Computed values

## amorphous GeS2, reaction S-S + HBr → S-Br + H-S of one molecule with one S-S bond, at one 2.05 Å bond picked for a low transition state, with the attacked S bonded to 1 S and 1 Ge, and the leaving S to 1 S and 1 Ge at an angle of 101° to the bond, in the product
r²SCAN+rVV10 results
remark: a learned potential made the glass
distance d between the S at the site of attack and the leaving S: 3.05 angstrom
interatomic distance from the attacked S center to the Br of the reacting molecule: 2.23 angstrom
d(Br_molecule–H_transferred): 5.06 angstrom
interatomic distance between the departing S and the migrating H: 1.35 angstrom